First-principles data

Crystal & Space group & Method & ρ [g/cm³] & Formation energy ΔE$_{cp}$ relative to the most competing phases [meV/atom] & Crystal binding energy relative to isolated atoms [eV atom⁻¹] & Fermi-level density of states [per eV per atom] \\
\hline
Ag4Ir6O19 & I23 & r²SCAN & 8.21 & 107 & 4.28 & 0.67 \\